Simulation summary

Cu$_3$Hg$_2$Ga$_3$Ge$_4$Te$_{16}$ [P2] was studied in DFT-HSE06, where its magnetization M equals 0.00 μB/atom.
Within HSE06+D3, CaC$_2$ [P6$_3$/mmc] is found to have a magnetization M of 0.00 μB/atom.
Sc$_5$Hf$_3$N$_8$ [R$\bar{3}$m] was studied in DFT-r2SCAN, where its magnetization M equals 0.00 μB/atom.
Within DFT-r2SCAN, CeC [Fm$\bar{3}$m] is found to have a magnetization M of 0.00 μB/atom.
Within DFT-r2SCAN, Li$_3$PS$_4$ [I$\bar{4}$2m] is found to have a magnetization M of 0.00 μB/atom.
Pt2WO4 [C2/c] was studied in DFT-r2SCAN, where its magnetization M equals 0.00 μB/atom.
Ca$_2$ZrNbO$_6$ [P2$_1$/c] was studied in r2SCAN+rVV10, where its magnetization M equals 0.00 μB/atom.
Li$_5$V$_4$N$_8$ [P1] was studied in DFT-PBEsol, where its magnetization M equals 0.00 μB/atom.
ZnBeTe$_2$ [Pna2$_1$] was studied in r2SCAN+rVV10, where its magnetization M equals 0.00 μB/atom.
Within r2SCAN+U+rVV10, LiCuO$_2$ [I4$_1$/amd] is found to have a magnetization M of 0.00 μB/atom.
Within rev-vdW-DF2, GaI [Cmcm] is found to have a magnetization M of 0.00 μB/atom.
MoZnGa3 [#166] was studied in DFT-r2SCAN, where its magnetization M equals 0.00 μB/atom.